We ran r2SCAN+rVV10 on La3Te2S [C2/m] and found that its density of electronic states g(E) within roughly 0.4 eV on either side of the Fermi level is 0.623 states/eV per atom.

When Rh4Ni [C2/m, no. 12] is calculated with r2SCAN, the density of electronic states g(E) within roughly 0.4 eV on either side of the Fermi level is 1.306 states/eV per atom, the spin polarization P close to the Fermi level is -8.95 % and the highest spin magnetic moment among all atomic sites is 0.883 μ_B.

When Ta3Ni2 [I4/mmm, no. 139] is calculated with OFR2, the density of electronic states g(E) within roughly 0.4 eV on either side of the Fermi level is 0.783 states/eV per atom.

When Ba3Ti2S7 [I4/mmm, no. 139] (at a pressure of 2 GPa) is calculated with optPBE-vdW, the density of electronic states g(E) within roughly 0.4 eV on either side of the Fermi level is 0.251 states/eV per atom.

We ran BEEF-vdW on PbGe12Si3 [P3m1, no. 156] and found that its density of electronic states g(E) within roughly 0.4 eV on either side of the Fermi level is 0.127 states/eV per atom.

We ran r2SCAN+SOC on Ta2AlW6Ti3 [Imm2] and found that its density of electronic states g(E) within roughly 0.4 eV on either side of the Fermi level is 0.882 states/eV per atom.

We ran r2SCAN+D3(BJ) on Zr2SSeTe2 [P3m1] and found that its density of electronic states g(E) within roughly 0.4 eV on either side of the Fermi level is 0.251 states/eV per atom.

When Rb2N2F [C2/m, no. 12] is calculated with optPBE-vdW, the density of electronic states g(E) within roughly 0.4 eV on either side of the Fermi level is 0.449 states/eV per atom.